Computed values

Task: estimate the DFT (r2SCAN) result for Al2PSb (space group P3m1) (under uniaxial strain of +3% in the [11-20] direction, other dimensions fixed).
Answer: total energy per atom referenced to zero strain 8.203 meV atom⁻¹ and uniaxial normal stress (compression negative) 3.460 GPa

Task: estimate the r²SCAN+D3(BJ) result for AgCuHgSnS4 (space group I-4) (biaxially strained by +1% in the (100) plane).
Answer: total energy per atom referenced to zero strain 0.714 meV atom⁻¹ and half-trace of the in-plane stress tensor (compression negative) 0.504 GPa

Q: What does PET-MAD-S 1.6+D3(BJ) (machine-learned potential) give for GaAl2P3 (space group P3m1) (biaxially strained by -2.4% in the (0001) plane)?
A: The total energy per atom referenced to zero strain is 14.25 meV atom⁻¹ and the half-trace of the in-plane stress tensor (compression negative) is -4.908 GPa.

Task: estimate the SCAN+rVV10 result for rock-salt magnesium selenide (space group Fm-3m) (under +5.4% shear between [110] and [001]).
Answer: total energy per atom referenced to zero strain 9.137 meV atom⁻¹ and shear component of the stress tensor 2.673 GPa

Q: What does DFT (LDA) give for PbCdSn2Te4 (space group P2/m) (under uniaxial strain of -2.4% in the [001] direction, other dimensions fixed)?
A: The total energy per atom referenced to zero strain is 4.834 meV atom⁻¹ and the uniaxial normal stress (compression negative) is -2.088 GPa.

Q: What does HISS give for Hf2Ge (space group I4/mcm) (biaxially strained by -2% in the (001) plane) (remark: doubtful)?
A: The total energy per atom referenced to zero strain is 13.90 meV atom⁻¹.

Q: What does DFT (r2SCAN) give for CsPbInCl6 (space group P312) ([11-20] axis strained uniaxially by -2.4%)?
A: The total energy per atom referenced to zero strain is 0.473 meV atom⁻¹ and the uniaxial normal stress (compression negative) is -0.163 GPa.

Task: estimate the DFT (r2SCAN) result for magnesium telluride (MgTe) (space group F-43m) (biaxially strained by +0.8% in the (001) plane).
Answer: total energy per atom referenced to zero strain 0.501 meV atom⁻¹ and half-trace of the in-plane stress tensor (compression negative) 0.299 GPa

Q: What does DFT-PBEsol give for Zn3Se2Te (space group Imm2) (biaxially strained by +3% in the (001) plane)?
A: The total energy per atom referenced to zero strain is 9.351 meV atom⁻¹ and the half-trace of the in-plane stress tensor (compression negative) is 2.013 GPa.

Task: estimate the N12 result for InAlPAs (space group R3m) (+0.5% biaxial strain in the (0001) plane).
Answer: total energy per atom referenced to zero strain 0.539 meV atom⁻¹ and half-trace of the in-plane stress tensor (compression negative) 0.779 GPa

Task: estimate the SevenNet-0 (machine-learned potential) result for K2MgGeSe4 (space group I-42m) (biaxially strained by +2.4% in the (110) plane).
Answer: total energy per atom referenced to zero strain 3.736 meV atom⁻¹ and half-trace of the in-plane stress tensor (compression negative) 0.865 GPa

Q: What does rVV10 give for AgNCO (space group P21/m) ([100] axis strained uniaxially by -3%)?
A: The total energy per atom referenced to zero strain is 1.188 meV atom⁻¹ and the uniaxial normal stress (compression negative) is -0.905 GPa.